Calculated properties

With a mean-field microkinetic model on RPBE//rev-vdW-DF2 (worse than guessing on published processes), we obtain for thermal ALD of TiSi2 on Si-terminated C49-TiSi2(021) (axes a < c < b) using Ti(C6H6)2, Si2Cl6 and H2 dosed in that order (doses: 10 Pa for 2 s then 100 Pa for 10 s then 100 Pa for 10 s, with 5 s purges) (remark: this model missed its lab check; growth from the precursor alone may be false; the model has no sink for the precursor's carbon, so any that stays limits growth; no growth of TiSi2; that may be false, as this functional puts deposition too far uphill) a net Si growth per cycle at 400 °C of 0.00 atoms/nm² and a net Ti growth per cycle at 400 °C of 0.00 atoms/nm².